Simulation summary

* PdNiGeSi (space group P21, monoclinic): r2SCAN minimum distance between any two atoms 2.278 Å
* SiO2 (space group P21, monoclinic): r2SCAN minimum distance between any two atoms 1.603 Å
* NiCu4 (space group C2/m, monoclinic): PBE minimum distance between any two atoms 2.528 Å
* clinopyroxene MgGeO3: PBE minimum distance between any two atoms 1.742 Å
* InGa5As6 (space group Cm, monoclinic): PBE minimum distance between any two atoms 2.485 Å
* Ca6AuMg (space group C2/m, monoclinic): PBE minimum distance between any two atoms 2.986 Å
* Ag2CdSn (space group P21/m): PBE minimum distance between any two atoms 2.946 Å
* RuNiGe2 (space group P21/m, monoclinic): PBEsol minimum distance between any two atoms 2.370 Å
* TaNbCN (space group Cm, monoclinic): PBE minimum distance between any two atoms 2.227 Å
* ScIn2Cu3O6 (space group C2/m, monoclinic): r2SCAN minimum distance between any two atoms 1.825 Å
* TaNb (space group P21/m, monoclinic): PBEsol minimum distance between any two atoms 2.813 Å
* Au2Cu5 (space group C2/m, monoclinic): PBEsol minimum distance between any two atoms 2.487 Å
* ZrTi5N6 (space group C2/m, monoclinic): PBEsol minimum distance between any two atoms 2.047 Å
* RuRhO4 (space group P21/c, monoclinic): PBE minimum distance between any two atoms 1.944 Å
* As2Sb2S3Te3 (space group C2/m, monoclinic): PBE minimum distance between any two atoms 2.425 Å
* Li4CdP2 (space group R-3m, rhombohedral), (11-20)-oriented surface, t_film = 10.9 Å: PBE (remark: doubtful) minimum distance between any two atoms 2.361 Å